Q: What does revPBE give for Ti<sub>3</sub>AlC<sub>2</sub> (titanium aluminum carbide 312) (P6<sub>3</sub>/mmc, hexagonal) (remark: the same as without the splitting, since it is a metal in revPBE)?
A: The highest zone-centre mode frequency (LO/TO splitting included) is 646 cm-1.

Q: What does r²SCAN+D3 give for AgAuTe<sub>4</sub> (P2/c, monoclinic) (remark: the same as without the splitting, since it is a metal in r²SCAN+D3)?
A: The highest zone-centre mode frequency (LO/TO splitting included) is 173 cm-1.

Q: What does r²SCAN+D3 give for Nb<sub>3</sub>Br<sub>8</sub> (triniobium octabromide) (R-3m, rhombohedral) (remark: with HSE06's ε∞)?
A: The highest zone-centre mode frequency (LO/TO splitting included) is 308 cm-1.

Q: What does RPBE give for PbF<sub>2</sub> (lead fluoride) (Fm-3m, cubic)?
A: The highest zone-centre mode frequency (LO/TO splitting included) is 297 cm-1 and the LO(Γ) frequency is 297 cm-1.
In experiments on it, the zone-centre LO phonon is 338 cm⁻¹ (fluorite, 298 K).

Q: What does BLYP give for LiH (Fm-3m)?
A: The highest zone-centre mode frequency (LO/TO splitting included) is 1091 cm-1 and the LO(Γ) frequency is 1091 cm-1.
Measurements on it find a zone-centre LO phonon of 1129 cm⁻¹ (6Li isotope, infrared reflectivity).

Q: What does revPBE give for K<sub>3</sub>YF<sub>6</sub> (potassium hexafluoroyttrate) (P2<sub>1</sub>/c, monoclinic)?
A: The highest zone-centre mode frequency (LO/TO splitting included) is 428 cm-1.

Task: estimate the vdW-DF-cx result for KV<sub>4</sub>O<sub>10</sub> (Cmcm, orthorhombic) (remark: the same as without the splitting, since it is a metal in vdW-DF-cx).
Answer: highest zone-centre mode frequency (LO/TO splitting included) 1051 cm-1

Task: estimate the r²SCAN0 result for tetragonal barium molybdate.
Answer: highest zone-centre mode frequency (LO/TO splitting included) 956 cm-1

Task: estimate the revPBE+D3 result for rock-salt lithium bromide.
Answer: highest zone-centre mode frequency (LO/TO splitting included) 357 cm-1 and LO(Γ) frequency 357 cm-1
Experimentally, it has a zone-centre LO phonon of 325 cm⁻¹ (NaCl type, infrared reflectivity oscillator fit).

Task: estimate the HSE06 hybrid DFT result for CsCl-type cesium bromide.
Answer: highest zone-centre mode frequency (LO/TO splitting included) 104 cm-1 and LO(Γ) frequency 104 cm-1
Experiment gives CsBr (Pm-3m) a zone-centre LO phonon of 113 cm⁻¹ (CsCl type).

Q: What does DFT-LDA give for V2GeC (P63/mmc) (remark: the same as without the splitting, since it is a metal in LDA)?
A: The highest zone-centre mode frequency (LO/TO splitting included) is 713 cm-1.

Task: estimate the DFT (PBE) result for cubic perovskite potassium magnesium fluoride.
Answer: highest zone-centre mode frequency (LO/TO splitting included) 519 cm-1